formula, space group, system, functional, remark, result
V₂MoSi, P4₂/mmc, -, HSE06, -, computed E_gap 0.00 eV
TaAuCu, P6̄m2, -, MACE-MPA-0 (machine-learned potential), -, ΔH_f -0.02 eV per atom
Si₂CGe, P4̄m2, uniaxial strain ε = -0.5% along [100], optB88-vdW, -, electronic DOS in a window of about ±0.2 eV centered on the Fermi energy 0.047 states/eV per atom
VGe2, I4/mmm, -, SOGGA11, -, electronic DOS in a window of about ±0.2 eV centered on the Fermi energy 0.479 states/eV per atom; average band velocity magnitude at E_F 4.546 10⁵ m/s
Nb₃WMo₄, P4/mmm, -, HSE06, -, ΔH_f -0.13 eV per atom
Lu3InC6N12, R3, -, r2SCAN+SOC, -, ΔH_f -0.73 eV per atom
PdAlSb, F4̄3m, -, PBEsol, -, bulk modulus 109 GPa
Ge₄S₂SeTe, C2/m, -, HSE06, -, "computed direct gap E_g,dir 0.406 eV"
NbAu₂, P6/mmm, -, r²SCAN, -, electronic DOS in a window of about ±0.4 eV centered on the Fermi energy 0.326 states/eV per atom
CsCuC₂, P4₂/mmc, +1.5% axial strain along [110] at fixed cross-section, PBEsol, -, strain-induced change in total energy 1.526 meV/atom; σ_uniaxial (tensile > 0) 1.185 GPa
ScAg₂Ga₂, I4/mmm, -, HSE12s, -, softest optical mode frequency at q = 0 (negative if unstable) 77.16 cm⁻¹
MnCuPt₈, P4/m, -, r²SCAN, not the ground state, volume per atom 14.9 Å^3/atom